Computed values

Calculations on the (111) surface of RhNi3 in Pm-3m (8.2 Å film) with HSE06 (remark: doubtful: it includes the strain energy of another functional's geometry) yield a surface energy γ of 1.17 J/m2.
Calculations on the (001) surface of RbAu2PSe4 in I222 (13.1 Å film) with TM yield an EA of 3.55 eV.
Calculations on the (100) surface of La4RuAu in C2/c (8.3 Å film) with r²SCAN yield a calculated bandgap of 0.00 eV.
Calculations on a (100)-cut slab of Al4Cu2Co (≈12-Å-thick layer with the outermost Al substituted by Sn, indices in the ordered crystal's lattice basis) with HSE06 yield a calculated bandgap of 0.00 eV.